crystal; symmetry; method; energy of mixing from Nb2CuAl3 and Nb2NiAl3 in the R-3m structure [meV/atom]
Al6NiCuNb4; P2/m; PET-OMat-S (machine-learned potential); -2.511